Simulation summary

Crystal  Symmetry  Method  Result
ZnCd₅Te₆  No. 146  DFT-PBEsol  crystallographic density Dx 5.825 g/cm3; average distance from each atom to its closest neighbor 2.735 Å; lattice parameter a 7.850 Å; lattice parameter c 22.32 Å; ⟨d⟩ from the Te site to its 4 NNs 2.782 Å
Pd₂Co₂Fe  No. 139  DFT-PBE  crystallographic density Dx 9.854 g/cm3; average distance from each atom to its closest neighbor 2.506 Å; lattice parameter a 2.821 Å; lattice parameter c 16.37 Å; ⟨d⟩ from the Pd site to its 12 NNs 2.759 Å
Al₄CuIr  No. 123  DFT-PBE  crystallographic density Dx 5.903 g/cm3; average distance from each atom to its closest neighbor 2.560 Å; lattice parameter a 4.340 Å; lattice parameter c 5.433 Å; ⟨d⟩ from the Ir site to its 10 NNs 2.591 Å
Co₂Cu₂Pt  No. 160  DFT-PBE  crystallographic density Dx 11.60 g/cm3; average distance from each atom to its closest neighbor 2.558 Å; lattice parameter a 2.621 Å; lattice parameter c 31.75 Å; ⟨d⟩ from the Co site to its 12 NNs 2.596 Å
Cu2GaAlS4  I-4  DFT-PBEsol  crystallographic density Dx 4.019 g/cm3; average distance from each atom to its closest neighbor 2.273 Å; lattice parameter a 5.272 Å; lattice parameter c 10.47 Å; ⟨d⟩ from the S site to its 4 NNs 2.277 Å
Zr₂SrBaO₆  No. 6  DFT-PBE  crystallographic density Dx 5.633 g/cm3; average distance from each atom to its closest neighbor 2.225 Å; lattice parameter a 4.195 Å; unit-cell parameter b 5.938 Å; lattice parameter c 5.956 Å; lattice angle β of the conventional cell 90.09 °
Ag₂MgSiO₄  No. 82  DFT-PBEsol  crystallographic density Dx 5.378 g/cm3; average distance from each atom to its closest neighbor 1.860 Å; lattice parameter a 4.902 Å; lattice parameter c 8.536 Å; mean first-shell distance at the O site 1.647 Å
ordered Ga₀.₇₅In₀.₂₅N  No. 8  DFT-PBE  crystallographic density Dx 6.170 g/cm3; average distance from each atom to its closest neighbor 1.990 Å; lattice parameter a 12.20 Å; unit-cell parameter b 3.302 Å; lattice parameter c 5.742 Å; lattice angle β of the conventional cell 117.8 °